Within r²SCAN, interstitial Cl in CaF2 [Fm-3m] (remark: the guest may have taken a host atom's site) is found to have a shortest Cl–F bond length, q = +3 of 1.80 Å.